Simulation summary

orthorhombic V3SiC (Pnma), neutral Si vacancy, 40-atom simulation cell, with respect to the elemental phases; hybrid DFT (HSE06) (remark: doubtful: it includes the strain energy of another functional's geometry); E_f 3.98 eV